Calculated properties

Q: What does DFT (r2SCAN) give for sodium iron sulfide (Na3Fe2S4) (Pnma)?
A: The maximum phonon wavenumber is 386 1/cm, the highest long-wavelength LO phonon frequency ω_LO is 386 1/cm, the centroid of the phonon DOS is 190 1/cm, the θ_D (from mean phonon frequency) is 364 K, the max. phononic bandgap width is 27 1/cm and the zero-point vibrational energy is 35.3 meV atom⁻¹.

Task: estimate the DFT (r2SCAN) result for CaMg5S6 (C2/m) (at 600 K).
Answer: median MFP of heat-carrying phonons 11 nm, median v_g of heat-carrying phonons 4.0 km s⁻¹ and median phonon scattering time for heat-carrying modes 2.3 ps

Q: What does r2SCAN+rVV10 give for Ba3InS4Cl (I4/mcm)?
A: The heat of formation is -2.14 eV per atom.

Q: What does r2SCAN+rVV10 and r2SCAN give for Ag2ZnSiTe4 (I-4)?
A: The C16 is -0.1 GPa.

Q: What does r2SCAN+U+rVV10 give for Fe3(SO4)2(OH)5·2H2O (P1)?
A: The computed bandgap is 2.65 eV.

Q: What does r2SCAN+rVV10 give for LiClO4·3H2O (P63mc)?
A: The heat of formation is -0.94 eV per atom.
As measured, it has a formation enthalpy of -1298 kJ/mol for LiClO4(H2O)3, or -0.8969 eV/atom (298.15 K).

Q: What does DFT (r2SCAN) give for strontium lanthanum iridium oxide (Sr2LaIrO6) (P2_1/c) (remark: has imaginary modes; without LO-TO splitting)?
A: The highest Γ-point phonon frequency is 721 1/cm.

Task: estimate the DFT (r2SCAN) result for SrAg5 (P6/mmm).
Answer: rms atomic displacement of strontium per Cartesian direction at 0 K 0.051 Å and rms atomic displacement of silver per Cartesian direction at 0 K 0.044 Å

Q: What does DFT (r2SCAN) give for Cd3O2S (Cc)?
A: The C11 is 119 GPa, the C12 is 78.7 GPa, the C13 is 67.5 GPa, the C22 is 119 GPa, the C23 is 72.4 GPa and the C33 is 118 GPa.

Task: estimate the HSE06 + spin-orbit coupling result for holes in calcium zirconium nitride (CaZrN2) (R-3m).
Answer: maximum S²σ/τ at 300 K 6.3 ×10¹⁰ W/(m K² s), maximum S²σ/τ at 600 K 18 ×10¹⁰ W/(m K² s) and maximum S²σ/τ at 900 K 42 ×10¹⁰ W/(m K² s)

Task: estimate the r2SCAN+rVV10 result for SrMg2Sb2 (P-3m1).
Answer: maximum phonon wavenumber 281 1/cm, highest long-wavelength LO phonon frequency ω_LO 265 1/cm, centroid of the phonon DOS 149 1/cm, θ_D (from mean phonon frequency) 286 K, max. phononic bandgap width 39 1/cm and zero-point vibrational energy 27.7 meV atom⁻¹

Task: estimate the DFT (r2SCAN) result for LiLaP4O12 (C2/c) (remark: without LO-TO splitting).
Answer: highest Γ-point phonon frequency 1309 1/cm

Q: What does HSE06 + spin-orbit coupling give for holes in indium gallium arsenide (In2GaAs3) (I-4m2)?
A: The maximum S²σ/τ at 300 K is 7.4 ×10¹⁰ W/(m K² s), the maximum S²σ/τ at 600 K is 25 ×10¹⁰ W/(m K² s) and the maximum S²σ/τ at 900 K is 47 ×10¹⁰ W/(m K² s).

Task: estimate the DFT (r2SCAN) result for Sc3CuO (Cmcm).
Answer: ħω_max 48 meV

Q: What does DFT (r2SCAN) give for perovskite KZnF3?
A: The rms atomic displacement of potassium per Cartesian direction at 0 K is 0.060 Å, the rms atomic displacement of zinc per Cartesian direction at 0 K is 0.040 Å and the rms atomic displacement of fluorine per Cartesian direction at 0 K is 0.069 Å.

Q: What does r2SCAN+U+rVV10 give for rubidium titanium bromide (RbTiBr3) (P-1)?
A: The average phonon frequency of the Rb atoms is 51 1/cm, the average phonon frequency of the Ti atoms is 194 1/cm and the average phonon frequency of the Br atoms is 99 1/cm.

Task: estimate the r2SCAN+rVV10 and r2SCAN result for Ge8Te7Se (R3m).
Answer: Froehlich coupling parameter of the electron polaron 0.189, stabilisation energy of the electron polaron 3.6 meV, electron polaron effective mass 0.15 m_0, hole–LO-phonon Fröhlich coupling α_h 0.193, h⁺ polaron binding energy 3.6 meV and polaronic hole mass 0.18 m_0

Task: estimate the DFT (r2SCAN) result for Os (P6_3/mmc).
Answer: r.m.s. band velocity at the Fermi level 0.83 ×10⁶ m/s, ħω_ln 20 meV, α²F(ω)/ω-weighted RMS phonon energy 21 meV, EPC constant λ × second moment of the phonon energy ⟨ω²⟩ 190 meV², phonon energy at which the cumulative electron-phonon coupling λ(ω) reaches half its total 20 meV and ħω_max 28 meV

Task: estimate the DFT (r2SCAN) result for EuB3O6 (C2/c) (remark: has imaginary modes; without LO-TO splitting).
Answer: highest Γ-point phonon frequency 1403 1/cm

Task: estimate the DFT (r2SCAN) result for strontium magnesium aluminum nitride (SrMg2Al2N4) (Cm).
Answer: root-mean-square displacement of strontium atoms along a at 298 K 0.077 Å, rms displacement of Sr along the b axis at 298 K 0.078 Å, 298 K rms displacement ⟨u_c²⟩^(1/2) of strontium atoms 0.077 Å, root-mean-square displacement of magnesium atoms along a at 298 K 0.070 Å, rms displacement of Mg along the b axis at 298 K 0.065 Å and 298 K rms displacement ⟨u_c²⟩^(1/2) of magnesium atoms 0.072 Å

Task: estimate the DFT (r2SCAN) result for LaGa3(BO3)4 (R32) (calculated at 600 K).
Answer: cutoff frequency for 50% of the phonon heat transport 84 1/cm and cutoff frequency for 90% of the phonon heat transport 255 1/cm

Task: estimate the DFT (r2SCAN) result for magnesium indium tin oxide (MgIn2SnO6) (R3).
Answer: maximum polar-mode LO frequency ω_LO 659 1/cm

Q: What does DFT (r2SCAN) give for MgSc2SnO6 (R3) (remark: signs depend on the cell's orientation)?
A: The electro-optic tensor element r33 is 4.36 pm/V, the electro-optic tensor element r22 is -1.21 pm/V, the electro-optic tensor element r11 is -1.11 pm/V, the electro-optic tensor element r13 is -0.88 pm/V, the electro-optic tensor element r51 is -0.44 pm/V and the electro-optic tensor element r41 is -0.41 pm/V.

Q: What does DFT (r2SCAN) give for intermetallic ZrIrBi (F-43m) (calculated at 600 K)?
A: The cubic force at classical thermal amplitudes (% of harmonic) is 19, the percent 4-phonon contribution to τ⁻¹ of heat-carrying phonons is 7 and the wave-like tunneling share of κ_L in percent is 1.

Q: What does DFT (r2SCAN) give for magnesium molybdenum nitride (Mg3MoN4) (C2/m) (calculated at 300 K)?
A: The cutoff frequency for 50% of the phonon heat transport is 78 1/cm and the cutoff frequency for 90% of the phonon heat transport is 172 1/cm.

Task: estimate the r2SCAN + spin-orbit coupling result for electron transport in BaSrCu2S2F2 (P4mm).
Answer: thermopower at 600 K for a doping level of 1e+18 cm⁻³ -566 μV/K, thermopower at 600 K for a doping level of 1e+19 cm⁻³ -369 μV/K, thermopower at 600 K for a doping level of 1e+20 cm⁻³ -180 μV/K and thermopower at 600 K for a doping level of 1e+21 cm⁻³ -44 μV/K

Q: What does DFT (r2SCAN) give for Sr2CuO3 (Immm) (at 300 K)?
A: The median MFP of heat-carrying phonons is 36 nm, the median v_g of heat-carrying phonons is 3.2 km s⁻¹ and the median phonon scattering time for heat-carrying modes is 9.8 ps.

Task: estimate the DFT (r2SCAN) result for Ba3Te2O9 (R-3c) (remark: without LO-TO splitting).
Answer: highest Γ-point phonon frequency 736 1/cm

Task: estimate the DFT (r2SCAN) result for sodium lithium iridium oxide (Na2LiIrO4) (P2/m) (calculated at 300 K).
Answer: median v_g of heat-carrying phonons along the direction of lowest κ 1.8 km s⁻¹ and median lifetime of phonons carrying heat along the worst-conducting direction 7.6 ps

Q: What does r2SCAN+rVV10 give for KAs4O6Cl (P6/mmm)?
A: The frequency-pressure slope of the highest phonon mode is 9.2 cm-1/GPa, the −d ln ω_max/d ln V is 0.41, the γ_min for phonon modes with ω ≥ 50 cm-1 is -2.1 and the K is 36 GPa.

Task: estimate the DFT (r2SCAN) result for gadolinium molybdenum oxide (GdMoO5) (P2_1/c).
Answer: mean atomic volume 14.9 Å3/atom

Task: estimate the DFT (r2SCAN) result for wolframite-type GaTaO4 (P2/c).
Answer: vibrational Helmholtz energy A_vib at 50 K 72 meV atom⁻¹, vibrational Helmholtz energy A_vib at 100 K 71 meV atom⁻¹, vibrational Helmholtz energy A_vib at 200 K 63 meV atom⁻¹, vibrational Helmholtz energy A_vib at 298 K 49 meV atom⁻¹, vibrational Helmholtz energy A_vib at 600 K -30 meV atom⁻¹ and vibrational Helmholtz energy A_vib at 1000 K -190 meV atom⁻¹